Compound	System	Method	Remark	Change in the barrier to electrons at the gate electrode (positive when the effective work function goes up) [eV]
interstitial B in a stack of amorphous SiO$_2$ sandwiched between Ru(0001) electrodes, with an excess of 1.1 O per nm²	d = 1.4 Å from the electrode's outermost plane, interface 1, 10.5×10¹³ cm^-2	GGA-PBEsol	one site in one model; only its sign was checked against measurements	-0.32
O vacancy in a stack of orthorhombic Hf0.5Zr0.5O2 between TiN(111) electrodes	in orthorhombic Hf$_{0.5}$Zr$_{0.5}$O$_2$, 3.6 Å from the outermost electrode plane at interface 2, site coordinated by 2 Hf and 1 Zr, 6.3×10¹³ cm⁻²	r2SCAN meta-GGA	one site in one model; the oxide holds a little charge at the Fermi level; only its sign was checked against measurements	0.06
O_N substitution in the TiN(111)/amorphous HfO$_2$/TiN(111) sandwich containing 5.2 extra O per nm²	6-fold Ti-coordinated site in the electrode, 3.6 Å from interface 1, 8.6×10¹³ cm⁻²	HSE06 hybrid DFT	one site in one model; run without spin; only its sign was checked against measurements	-0.01
substitutional C on the O site in the TaC(001)/m-HfO$_2$(001)/TaC(001) metal–insulator–metal stack	d = 1.3 Å from the electrode's outermost plane, interface 1, 2 Hf + 1 Ta coordination, 7.5×10¹³ cm^-2	GGA-PBEsol	one site in one model; the defect moves or rebonds away from this site; another form of the defect shifts it differently; only its sign was checked against measurements	0.03
O_N substitution in the TiN(001)/amorphous SiO$_2$/TiN(001) sandwich containing 1.7 extra O per nm²	6-fold Ti-coordinated site in the electrode, 4.2 Å from interface 2, 8.6×10¹³ cm⁻²	LAK	one site in one model; only its sign was checked against measurements	-0.02
titanium on zirconium's site in a stack of monoclinic ZrO$_2$(010) sandwiched between TiN(001) electrodes with 5.5 more oxygen atoms per nm²	distance to the outermost electrode plane 3.1 Å, interface 1, in ZrO$_2$ (monoclinic), coordination 7 O, sheet density 9.2×10¹³ cm⁻²	HSE06 hybrid DFT	one site in one model; another form of the defect shifts it differently; only its sign was checked against measurements	-0.07
Si on Mo's site in a stack of amorphous Al2O3 between Mo(110) electrodes	interface 1, electrode-side interfacial plane, coordination 3 Al + 10 Mo, 8.9×10^13 cm^-2	GGA-PBEsol	one site in one model; includes a wider rearrangement of the stack; only its sign was checked against measurements	-0.38
an O vacancy in a stack of amorphous SiO2 between Pt(111) electrodes	1.5 Å from the electrode's outer plane at interface 1, at a site bonded to 2 Pt + 1 Si, 9.9×10¹³ per cm²	LAK	one site in one model; includes a wider rearrangement of the stack; run without spin; only its sign was checked against measurements	0.06
an O vacancy in a stack of amorphous HfO2 between Pt(111) electrodes	3.7 Å from the electrode's outer plane at interface 2, in the amorphous HfO2, at a site bonded to 4 Hf, 9.9×10¹³ per cm²	r2SCAN meta-GGA	one site in one model; includes another atom's leaving its site; includes a wider rearrangement of the stack; another form of the defect shifts it differently; only its sign was checked against measurements	-0.99
Al substituting for Hf in a stack of monoclinic HfO$_2$(010) sandwiched between W(110) electrodes with 5.6 extra O atoms/nm²	distance to the outermost electrode plane 3.0 Å, interface 1, in HfO$_2$ (monoclinic), coordination 6 O, sheet density 9.4×10¹³ cm⁻²	r2SCAN meta-GGA	one site in one model; another form of the defect shifts it differently; only its sign was checked against measurements	0.10
H on O's site in a stack of monoclinic HfO2(001) between TaN(001) electrodes	2.3 Å from the electrode's outer plane at interface 1, at a site bonded to 2 Hf + 1 Ta, 7.5×10¹³ per cm²	LAK	one site in one model; the defect moves or rebonds away from this site; includes a wider rearrangement of the stack; another form of the defect shifts it differently; only its sign was checked against measurements	-0.19
C on O's site in a stack of amorphous SiO2 between TaN(001) electrodes with 4.0 more O per nm²	2.3 Å from the electrode's outer plane at interface 1, at a site bonded to 1 Si + 1 Ta, 8.0×10¹³ per cm²	HSE06 hybrid DFT	one site in one model; only its sign was checked against measurements	0.20
N on O's site in a stack of orthorhombic Hf0.5Zr0.5O2 between W(001) electrodes with 6.0 more O per nm²	in the electrode's outer plane at interface 1, at a site bonded to 1 W + 2 Zr, 7.5×10¹³ per cm²	GGA-PBEsol	one site in one model; the defect moves or rebonds away from this site; includes another atom's leaving its site; includes a wider rearrangement of the stack; only its sign was checked against measurements	-0.09
O vacancy in a sandwich of monoclinic HfO$_2$(010) between Mo(110) electrodes	distance to the outermost electrode plane 4.0 Å, interface 1, in HfO$_2$ (monoclinic), coordination 4 Hf, sheet density 9.4×10¹³ cm⁻²	LAK	one site in one model; only its sign was checked against measurements	0.00
single missing O atom in a stack of amorphous Al$_2$O$_3$ between two TaN(001) electrodes with 4.8 further O atoms per nm²	d = 2.0 Å from the electrode's outermost plane, interface 2, 1 Al + 1 Ta coordination, 8.0×10¹³ cm^-2	GGA-PBEsol	one site in one model; only metastable here; includes a wider rearrangement of the stack; only its sign was checked against measurements	0.04
Al on Ti's site in a stack of amorphous Al$_2$O$_3$ between TiN(001) electrodes	interface 1, electrode-side interfacial plane, coordination 5 N + 1 O, 8.6×10^13 cm^-2	GGA-PBEsol	one site in one model; only its sign was checked against measurements	-0.04
O vacancy in a stack of amorphous Ta$_2$O$_5$ sandwiched between TiN(001) electrodes	d = 2.1 Å from the electrode's outermost plane, interface 2, 2 Ta + 1 Ti coordination, 8.6×10¹³ cm^-2	r2SCAN meta-GGA	one site in one model; the oxide holds a little charge at the Fermi level; only its sign was checked against measurements	-0.05
interstitial oxygen in a monoclinic HfO$_2$(001) stack between Ti$_3$AlC(001) electrodes	4.1 Å into the electrode, measured from interface 1, 7.5×10¹³/cm²	HSE06 hybrid DFT	one site in one model; run without spin; only its sign was checked against measurements	-0.01
oxygen vacancy in W(110)/amorphous Al$_2$O$_3$/W(110) capacitor stack	3.7 angstrom from the electrode's outer atomic plane at interface no. 1, inside non-crystalline Al$_2$O$_3$, bonding partners 3 Al, 8.8×10¹³ per square centimetre	r2SCAN meta-GGA	one site in one model; only its sign was checked against measurements	0.17
Y on Hf's site in a stack of amorphous HfO$_2$ between Ru(0001) electrodes	d = 2.7 Å from the electrode's outermost plane, interface 1, 5 O + 3 Ru coordination, 10.5×10¹³ cm^-2	LAK	one site in one model; only its sign was checked against measurements	0.25
substitutional Al_Si in the a-SiO$_2$-based stack between W(110) electrodes, O excess 1.8 nm⁻²	3.0 angstrom from the electrode's outer atomic plane at interface no. 1, inside non-crystalline SiO$_2$, bonding partners 4 O, 8.8×10¹³ per square centimetre	GGA-PBEsol	one site in one model; includes another atom's leaving its site; includes a wider rearrangement of the stack; another form of the defect shifts it differently; only its sign was checked against measurements	0.35
Al on Hf's site in a stack of amorphous HfO2 and amorphous SiO2 between TiN(001) electrodes with 1.7 more O per nm²	site 2.4 Å from the electrode's outer plane (interface 1, amorphous HfO$_2$), 1 N + 6 O neighbours, 8.6×10¹³ /cm²	GGA-PBEsol	one site in one model; only its sign was checked against measurements	0.18
an O vacancy in a stack of amorphous SiO2 between Mo(110) electrodes with 1.8 more O per nm²	1.7 Å from the electrode's outer plane at interface 1, at a site bonded to 2 Mo + 1 Si, 8.9×10¹³ per cm²	GGA-PBEsol	one site in one model; only metastable here; includes a wider rearrangement of the stack; only its sign was checked against measurements	0.14